Within PET-OMAD-S+D3(BJ) (machine-learned potential), Ga3Al4NAs6 (R3m) is found to have a formation energy of -0.27 eV per atom.
Within PBEsol, AlNbHfC (P3m1, No. 156) is found to have a formation energy of -0.67 eV per atom.
AlGa<sub>5</sub>P<sub>2</sub>As<sub>4</sub> (R3, No. 146) was studied in PBE (remark: doubtful: it includes the strain energy of another functional's geometry), where its formation energy equals -0.37 eV per atom.
HfTi3 (Pmmm) was studied in PET-OMat-S (machine-learned potential), where its formation energy equals 0.07 eV per atom.
SbGaSe2Te (P3m1) was studied in r2SCAN (remark: doubtful: it includes the strain energy of another functional's geometry), where its formation energy equals -0.28 eV per atom.
ordered Zr<sub>0.5</sub>Ti<sub>0.5</sub>C (P4/mmm, No. 123) was studied in r2SCAN, where its formation energy equals -0.95 eV per atom.
CuAl (P-6m2, No. 187) was studied in LDA, where its formation energy equals -0.13 eV per atom. Measurements on CuAl (C2/m) find a formation enthalpy of -9.5 kcal/mol, or -0.206 eV/atom (298 K).
InSc<sub>4</sub>LaN<sub>6</sub> (C2/m, No. 12) was studied in PET-OMAD-S (machine-learned potential), where its formation energy equals -1.45 eV per atom.
AgRb<sub>2</sub>I<sub>3</sub> (P-3m1, No. 164) was studied in MACE-MPA-0 (machine-learned potential), where its formation energy equals -1.15 eV per atom.
VZr<sub>2</sub>HfN<sub>4</sub> (Pmm2, No. 25) (ferromagnetic) was studied in PBE, where its formation energy equals -1.53 eV per atom.
Within revTPSS, Zn<sub>3</sub>LaSi<sub>2</sub> (P6/mmm, No. 191) is found to have a formation energy of -0.23 eV per atom.
Within PBEsol, TaInO<sub>2</sub> (R-3m, No. 166) is found to have a formation energy of -1.71 eV per atom.
Within PBE, TiHfPb<sub>2</sub>O<sub>6</sub> (P4/mmm, No. 123) is found to have a formation energy of -2.42 eV per atom.
1T-PtSe<sub>2</sub> was studied in LDA (remark: doubtful: it includes the strain energy of another functional's geometry), where its formation energy equals -0.42 eV per atom.
Within PET-OMat-S (machine-learned potential), Ru<sub>2</sub>ThSi<sub>2</sub> (I4/mmm, No. 139) is found to have a formation energy of -0.93 eV per atom.
Within LDA, ZrTiSe4 (P-4m2) is found to have a formation energy of -0.98 eV per atom.
Within SevenNet-0+D3(BJ) (machine-learned potential), HfSiN<sub>2</sub>O (Cc, No. 9) is found to have a formation energy of -1.93 eV per atom.
Within PBEsol, CaGe<sub>2</sub> (P-3m1, No. 164) is found to have a formation energy of -0.51 eV per atom.
Within PBE+D3(BJ), Ga2TeSe (P-3m1) is found to have a formation energy of -0.41 eV per atom.
Within PBE, ordered PbS<sub>0.5</sub>Se<sub>0.5</sub> (R-3m, No. 166) is found to have a formation energy of -0.55 eV per atom.
Within PBE, ZnPbTe<sub>2</sub> (R-3m, No. 166) is found to have a formation energy of -0.26 eV per atom.
Within PBEsol, PtCu<sub>2</sub> (Immm, No. 71) is found to have a formation energy of -0.12 eV per atom.
Within vdW-DF-C09, ScInAg<sub>2</sub>F<sub>6</sub> (Fm-3m, No. 225) (remark: doubtful: it includes the strain energy of another functional's geometry) is found to have a formation energy of -2.35 eV per atom.
Within r2SCAN, 14H-SiC (P3m1) (remark: doubtful: it includes the strain energy of another functional's geometry) is found to have a formation energy of -0.36 eV per atom. When SiC (cubic, beta, F-43m) is measured, the formation enthalpy is -65.3 kJ/mol (298.15 K).